Relaxed structures from a DFT study of Na on Cu's site next to a vacancy of Cu in Cu2O (Pn-3m)

They can include metastable forms, forms that only their symmetry keeps from distorting, and reference structures, such as a clean host or a free molecule. Many lattices were held, and may come from another functional. Learned potentials proposed many of the starting structures, and made any amorphous part.

A supercell with the defect (78 Cu, 1 Na and 40 O atoms, charge -1), relaxed in r2SCAN:
119
Lattice="-8.494 4.247 8.494 8.494 -8.494 4.247 8.494 4.247 8.494" pbc="T T T"
Cu 2.081 0.025 2.019
O 3.134 -1.04 3.106
Cu 2.104 -2.092 4.215
Cu 0.002 0.001 4.203
Cu 4.206 -0.006 4.186
Cu -2.073 2.092 4.203
Cu 2.11 2.104 4.228
Cu 6.189 -6.202 4.285
Cu 4.215 -4.226 4.278
O -3.119 1.017 5.275
O 1.071 1.026 5.304
O 5.269 1.036 5.266
O 5.271 -3.158 5.355
Cu 8.557 -6.404 6.302
Cu 6.348 -0.001 6.345
Cu -4.164 2.086 6.343
Cu 4.212 2.103 6.343
Cu 6.367 -4.258 6.361
Cu 0.003 -2.127 6.419
Cu 4.207 -2.114 6.431
Cu -2.092 -0.033 6.389
Cu 2.106 -0.027 6.408
Cu 0.01 2.087 6.374
O 7.473 -5.342 7.371
O 7.441 -1.031 7.417
O -1.05 3.148 7.446
O -5.208 3.175 7.387
O 3.14 3.158 7.418
O 7.432 3.312 7.439
O -1.074 -1.092 7.501
O 3.136 -1.081 7.515
Cu 8.497 -4.263 8.456
Cu 4.263 -4.25 8.508
Cu 6.399 -2.11 8.483
Cu 10.603 -2.11 8.484
Cu 0.01 -0.019 8.529
Cu 4.249 0.013 8.5
Cu 8.508 0.048 8.467
Cu -2.095 2.079 8.529
Cu 2.117 2.086 8.51
Cu 6.402 2.206 8.451
Cu -0.004 4.232 8.507
Cu 2.081 -2.147 8.604
O 5.362 -3.192 9.548
O 9.535 -3.184 9.535
O 5.349 1.105 9.501
O 9.589 1.115 9.514
O -3.147 1.023 9.614
O 1.094 1.009 9.601
O 1.052 -3.174 9.699
Cu 2.292 -4.282 10.47
Cu 6.407 -4.264 10.62
Cu 10.578 -4.258 10.61
Cu 4.314 -2.127 10.633
Cu 8.49 -2.104 10.601
Cu 12.688 -2.118 10.634
Cu 6.402 0.047 10.583
Cu 10.607 0.039 10.608
Cu -4.247 2.122 10.606
Cu 0.013 2.075 10.649
Cu 4.265 2.131 10.59
Cu 8.503 2.142 10.585
Cu -2.096 4.234 10.629
Cu 2.11 4.24 10.632
Cu 6.307 4.276 10.601
Cu -2.094 -0.08 10.664
Cu 2.211 -0.001 10.662
O 7.418 3.214 11.614
Na -0.017 -3.188 11.686
O -1.061 -1.186 11.674
O 3.286 -1.051 11.724
O 7.446 -1.023 11.667
O 11.636 -1.032 11.695
O -1.055 3.156 11.695
O 3.183 3.165 11.677
Cu 4.314 -4.242 12.723
Cu 12.685 -4.247 12.724
Cu 6.411 -2.102 12.745
Cu -0.076 -0.044 12.707
Cu 8.508 0.035 12.74
Cu 2.101 2.104 12.727
Cu 6.398 2.154 12.724
Cu 4.265 4.224 12.727
Cu 10.58 -2.108 12.755
Cu 4.329 0.038 12.77
Cu -2.149 2.126 12.766
Cu -0.022 4.245 12.768
Cu 2.083 6.379 12.788
Cu 2.295 -2.091 12.889
O 1.054 -3.195 13.664
O 5.362 -3.177 13.81
O 9.533 -3.184 13.824
O 13.72 -3.161 13.797
O 1.003 1.043 13.757
O 5.372 1.106 13.841
O 9.567 1.097 13.812
O 1 5.329 13.851
Cu 2.084 -0.009 14.82
Cu -0.021 2.126 14.84
Cu 4.263 -2.121 14.853
Cu 8.497 -2.106 14.904
Cu 12.683 -2.119 14.892
Cu 6.42 0.029 14.909
Cu 10.605 0.02 14.89
Cu 4.263 2.149 14.882
Cu 2.096 4.268 14.882
Cu -0.076 6.417 14.901
O 3.151 -1.071 15.888
O 3.183 3.211 15.931
O 11.648 -1.055 15.967
O 7.473 -1.028 15.989
Cu 2.211 6.372 16.945
Cu 6.366 -2.113 16.997
Cu 4.186 -0.005 16.962
Cu 6.306 2.096 17.009
Cu 4.269 4.239 17.019
Cu 8.558 0.034 17.058
O 5.225 1.037 18.057
Cu 6.19 -0.168 19.073
